- InS (Pm-3m): revPBE (remark: doubtful: it includes the strain energy of another functional's geometry) energy relative to the I4/mcm structure 331.8 meV/atom
- NbSi (niobium silicide) (No. 65): DFT-LDA (remark: without LO-TO splitting) highest zone-center phonon frequency 410 cm-1
- AgAlS$_{2}$ (silver aluminum sulfide) (No. 156), under uniaxial strain of +2% in the [1$\bar{1}$00] direction: GGA-PBEsol (remark: without LO-TO splitting) highest zone-center phonon frequency 439 cm-1
- GaAlAs$_{2}$ (gallium aluminum arsenide) (No. 156): HSE06@PBE calculated smallest direct gap 1.631 eV
- SnGeSb4Se8 (Cm), +1.5% uniaxial strain along [100], other dimensions held: GGA-PBE calculated band gap 0.19 eV
- SrCaZr$_{2}$O$_{6}$ (strontium calcium zirconium oxide) (No. 99): GGA-PBEsol calculated band gap 3.25 eV
- orthorhombic GeSe: DFT-LDA formation energy -0.23 eV/atom; vs observed: formation enthalpy -50.3 kJ/mol (298.15 K, fluorine combustion calorimetry)
- hcp Cu: GGA-PBE mean Fermi velocity 9.939 10⁵ m/s
- CdCuO$_{2}$ (cadmium copper oxide) (No. 123): GGA-PBE formation energy -0.65 eV/atom
- SrKCO$_{3}$F (No. 187), under uniaxial strain of +4.5% in the [0001] direction: DFT-LDA (remark: doubtful) hole mass (harmonic mean over directions) 1.570 m_e
- InSb (indium antimonide) (No. 166): r²SCAN calculated band gap 0.00 eV; vs observed: InSb (zincblende, F-43m): band gap 0.17 eV (300 K)
- Ba$_{3}$S$_{2}$Se (No. 187): GLLB-SC mean electron effective mass 0.60 m_e
- CsOs$_{2}$O$_{6}$ (cesium osmium oxide) (No. 227), at a pressure of 3 GPa: GGA-PBEsol density of states within about 0.4 eV of the Fermi level 0.579 states/eV per atom
- 15R-SiC (No. 160): GGA-PBE lowest optical phonon at the zone centre (negative if imaginary) 162.8 cm⁻¹
- HfRuSi (hafnium ruthenium silicide) (No. 216), fixed VRuSi cell: GGA-PBE density of states within about 0.2 eV of the Fermi level 1.177 states/eV per atom, mean Fermi velocity 3.302 10⁵ m/s
- ZrTi2MoSi8 (C222), -3.6% uniaxial strain along [001]: GGA-PBE longest distance from Zr to its first shell of neighbours 2.873 Å, mean transverse strain 0.643 %